Computed values

- amorphous SiO2 surface with 4.1 OH groups per nm², band of the rock of CH3 bonded to Si (mixed with the antisymmetric Si-C stretch of CH3 bonded to Si; the 3rd highest in wavenumber of 3 such; one mode per cell) at the reacting site after the step O-H* + SiMe3(NEt2) → O-SiMe2(NEt2)* + CH4, computational cell 1.5 nm² in area: GGA-PBEsol (remark: not checked against measurements; one small patch, and a learned potential made the glass; the product may have lower forms) infrared intensity I⊥ (per cell, field perpendicular to the surface plane) 0.2 km/mol